MoSn2S6 (C2/m)
functional: rev-vdW-DF2
volume: 21.4 Å³ per atom

Ge6Si5C (P3m1)
functional: GFN1-xTB (tight binding)
density of states within about 0.4 eV of the Fermi level: 0.147 states/eV per atom

CuBiSCl2 (Cmcm)
functional: LDA (VWN)
mean electron effective mass: 0.41 electron masses

PtNiGa2 (P4/mmm), -1.2% biaxial strain in the (001) plane
functional: MACE-MPA-0 (machine-learned potential)
remark: doubtful: it relaxed to a cell whose proportions differ from the given one's by over 8%
volume: 13.8 Å³ per atom

FeNiB2 (Amm2)
functional: DFT-PBE
volume: 8.0 Å³ per atom

Mg4H7F (Amm2)
functional: PET-MAD-S 1.6 (machine-learned potential)
remark: without LO-TO splitting
highest zone-center phonon frequency: 1515 cm⁻¹

WMoN2 (P-6m2), P-6m2 order with 6% unlike pairs
functional: DFT-PBE
density of states within about 0.4 eV of the Fermi level: 0.459 states/eV per atom

SrSnS3 (Pnma), +4.5% uniaxial strain along [100]
functional: PBE+D3(BJ)
hole mass (harmonic mean over directions): 0.848 m_e
energy relative to the unstrained cell: 6.752 meV/atom
uniaxial stress, positive in tension: 1.948 GPa

Sr2CaO3 (P-3m1), +2.4% biaxial strain in the (0001) plane
functional: revPBE+D3
remark: without LO-TO splitting
highest zone-center phonon frequency: 450 cm⁻¹

ordered Hf0.5Zr0.5 (P-6m2), -1% biaxial strain in the (0001) plane
functional: SevenNet-l3i5 (machine-learned potential)
remark: without LO-TO splitting
highest zone-center phonon frequency: 91 cm⁻¹

ordered Ga0.8Al0.2As0.2Sb0.8 (Cm)
functional: PET-MAD-S 1.6 (machine-learned potential)
formation energy: -0.27 eV per atom

ordered Ba0.75Sr0.25O (Pm-3m), +4.5% uniaxial strain along [001]
functional: GLLB-SC
remark: doubtful
hole mass (harmonic mean over directions): 1.179 m_e